First-principles data

With PBEsol on rescaled r2SCAN geometries, we obtain for a freestanding 0.68-nm-thick (110)-oriented thin film of Ir (Fm-3m) (5-atomic-layer slab, ordered Cl adsorption on the top side at a coverage of 9.5 × 10¹⁴ atoms/cm², conduction along [001] at 300 K) (remark: not checked against measurements; functionals differ widely on its moments; the adsorbed atoms are so close that they probably repel and overlap) a ballistic conductance per width of 10.4 G₀/nm, a ballistic conductance per cross-sectional area of 1.19 ×10¹⁵ S/m², a ratio to the bulk's ballistic conductance per area of 0.580, a ratio to the bulk's conductivity (at the same constant relaxation time) of 0.253 and a ratio to the clean film's ballistic conductance (along the same crystal direction) of 0.790.
Calculations on a freestanding 0.67-nm-thick (110)-oriented thin film of W (Im-3m) (3-atomic-layer slab, ordered O adsorption on the top side at a coverage of 7 × 10¹⁴ atoms/cm², conduction along [1-1-1] at 300 K) with r²SCAN (remark: not checked against measurements) yield a ballistic conductance per width of 7.71 G₀/nm, a ballistic conductance per cross-sectional area of 0.888 ×10¹⁵ S/m², a ratio to the bulk's ballistic conductance per area of 1.06, a ratio to the bulk's conductivity (at the same constant relaxation time) of 0.613 and a ratio to the clean film's ballistic conductance (along the same crystal direction) of 0.661.
Calculations on a free-standing 1.81 nm thick (111) film of RuAl (Pm-3m) (21 atomic layers, both faces Al-terminated, 300 K, current along [1-21]) with PBEsol on rescaled r2SCAN geometries (remark: not checked against measurements) yield a ballistic conductance per width (Fermi level shifted by -0.2 eV) of 20.7 G₀/nm, a ballistic conductance per width (Fermi level shifted by -0.1 eV) of 20.9 G₀/nm, a ballistic conductance per width (Fermi level shifted by +0.1 eV) of 17.9 G₀/nm and a ballistic conductance per width (Fermi level shifted by +0.2 eV) of 16.2 G₀/nm.
With r²SCAN, we obtain for a freestanding 0.64-nm-thick (0001)-oriented thin film of Ru (P6<sub>3</sub>/mmc) (3-atomic-layer slab, ordered Cl adsorption on the top side at a coverage of 7.9 × 10¹⁴ atoms/cm², conduction along [11-20] at 300 K) (remark: not checked against measurements; the adsorbed atoms are so close that they probably repel and overlap) a ballistic conductance per width of 11.7 G₀/nm, a ballistic conductance per cross-sectional area of 1.42 ×10¹⁵ S/m², a ratio to the bulk's ballistic conductance per area of 0.976, a ratio to the bulk's conductivity (at the same constant relaxation time) of 0.811 and a ratio to the clean film's ballistic conductance (along the same crystal direction) of 0.871.
Calculations on a freestanding 0.76-nm-thick (110)-oriented thin film of Cu (Fm-3m) (6-atomic-layer slab, ordered H adsorption on the top side at a coverage of 5.5 × 10¹⁴ atoms/cm², conduction along [001] at 300 K) with PBEsol on rescaled r2SCAN geometries (remark: not checked against measurements) yield a ballistic conductance per width of 7.28 G₀/nm, a ballistic conductance per cross-sectional area of 0.746 ×10¹⁵ S/m², a ratio to the bulk's ballistic conductance per area of 0.667, a ratio to the bulk's conductivity (at the same constant relaxation time) of 0.584 and a ratio to the clean film's ballistic conductance (along the same crystal direction) of 0.704.
With RPBE on rescaled r2SCAN geometries, we obtain for a freestanding 0.53-nm-thick (001)-oriented thin film of TiSi<sub>2</sub> (Cmcm) (3 monolayers, 300 K, transport along [100]) (remark: not checked against measurements) a ballistic conductance per width of 5.72 G₀/nm, a ballistic conductance per cross-sectional area of 0.820 ×10¹⁵ S/m², a ratio to the bulk's ballistic conductance per area of 2.30 and a ratio to the bulk's conductivity (at the same constant relaxation time) of 2.65.
With RPBE on rescaled r2SCAN geometries, we obtain for a freestanding 1.21-nm-thick (110)-oriented thin film of NiAl (Pm-3m) (6-atomic-layer slab, ordered Cl adsorption on the top side at a coverage of 8.6 × 10¹⁴ atoms/cm², conduction along [1-10] at 300 K) (remark: not checked against measurements; the adsorbed atoms are so close that they probably repel and overlap) a ballistic conductance per width (Fermi level shifted by -0.2 eV) of 9.47 G₀/nm, a ballistic conductance per width (Fermi level shifted by -0.1 eV) of 9.81 G₀/nm, a ballistic conductance per width (Fermi level shifted by +0.1 eV) of 11.4 G₀/nm and a ballistic conductance per width (Fermi level shifted by +0.2 eV) of 11.2 G₀/nm.
With PBEsol + non-self-consistent spin-orbit coupling on rescaled r2SCAN geometries, we obtain for a freestanding 1.9-nm-thick (10-10)-oriented thin film of Os (P6<sub>3</sub>/mmc) (conduction along [0001] at 300 K, 16 layers of atoms, each face ending in Os and cut 0.79 Å above the layer beneath) (remark: not checked against measurements; functionals differ widely on its moments) a ballistic conductance per width (Fermi level shifted by -0.2 eV) of 23.0 G₀/nm, a ballistic conductance per width (Fermi level shifted by -0.1 eV) of 21.0 G₀/nm, a ballistic conductance per width (Fermi level shifted by +0.1 eV) of 22.7 G₀/nm and a ballistic conductance per width (Fermi level shifted by +0.2 eV) of 22.0 G₀/nm.